Calculated properties

Within r2SCAN meta-GGA, ZnGeO3 (space group Amm2) (remark: signs depend on the cell's orientation) is found to have a d32 coefficient for second-harmonic generation of 2.31 pm/V, a d33 coefficient for second-harmonic generation of -1.80 pm/V and a d31 coefficient for second-harmonic generation of 1.17 pm/V.
Within r2SCAN meta-GGA, La2Ta3O8S2 (space group Pnnm) is found to have an averaged La self-IFC of 163 N/m, an averaged Ta self-IFC of 478 N/m, an averaged O self-IFC of 222 N/m and an averaged S self-IFC of 133 N/m.